Computed values

Mn$_2$NbZr [P4/mmm], (110) surface, film thickness 8.7 Å
functional: DFT-LDA
calculated band gap: 0.0 eV